Simulation summary

| compound | symmetry | method | calculated band gap [eV] |
|---|---|---|---|
| HgGa₂Te₂S₂ | C2, no. 5 | r2SCAN+rVV10 | 1.08 |
| LaRu₂Si | Cmcm, no. 63 | DFT (r2SCAN) | 0.00 |